Calculated properties

| compound | space group | system | theory | result |
|---|---|---|---|---|
| IrCo2Al4 | Cmmm | - | HSE | atomic volume 13.3 Å³/atom |
| tetragonal Al6Ni3Co2Rh | #123 | Vac_Co⁰, 48-atom cell | r²SCAN | mean outward NN displacement Δr around the defect -0.039 Å; greatest distance moved by any host atom 0.056 Å |
| CrRu3 | Imm2 | (100) surface, 8.0 Å film | HSE | N(E) within ~0.2 eV of EF 0.743 states/eV per atom |
| trigonal Zn2CdSe2Te | #156 | - | PET-OMAD-S+D3(BJ) (machine-learned potential) | atomic volume 25.2 Å³/atom |